DFT results

| Crystal | Symmetry | Functional | Remark | Result |
|---|---|---|---|---|
| monoclinic La4IrSeS2 | #10 | r2SCAN+rVV10 | - | ΔHf -1.95 eV atom⁻¹ |
| tetragonal Ba5GeSi2 | #140 | r²SCAN | - | electron occupation of the 5p subshell per barium atom 6.0; barycentre of the filled part of the Ba 5p band referenced to the Fermi energy -14.24 eV; electron occupation of the 4s subshell per germanium atom 1.8; barycentre of the filled part of the Ge 4s band referenced to the Fermi energy -7.28 eV; electron occupation of the 4p subshell per germanium atom 4.2; barycentre of the filled part of the Ge 4p band referenced to the Fermi energy -1.07 eV |
| monoclinic VOF2 (vanadium oxydifluoride) | #9 | r2SCAN+U | - | ΔHf -2.85 eV atom⁻¹ |
| La6Mg23Ge | Fm-3m | r²SCAN | - | calculated electronic band gap 0.00 eV |
| monoclinic Ba3Au4Sb4 | #12 | r2SCAN+rVV10 | - | bulk modulus B0 57 GPa |
| monoclinic Rb3TbDy2O6 | #12 | r²SCAN | - | electron effective mass me* along the a direction 0.56 m_0; electron effective mass along the b axis 0.56 m_0; electron effective mass perpendicular to the ab plane 0.63 m_0 |
| orthorhombic Mg8ZnAl2 | #71 | r²SCAN | metallic, and in good metals electrons carry most of the heat | K/G 2.19; speed of sound (longitudinal) 5.74 km s⁻¹; shear-wave speed cs 3.06 km s⁻¹; Debye-averaged speed of sound 3.42 km s⁻¹; Debye temperature (ΘD) 371 K; minimum lattice thermal conductivity 0.88 W/mK |
| NbSn2 | Fddd | r²SCAN | - | bare intraband plasma frequency ħω_p 3.27 eV; minimum Drude plasma frequency over polarization directions 2.98 eV; first (lowest) plasmon energy 16.41 eV; αs (opaque sample) 45 %; visible light transmission (VLT) through a 10 nm film 22 %; energy width ΔE of the hyperbolic window 0.00 eV |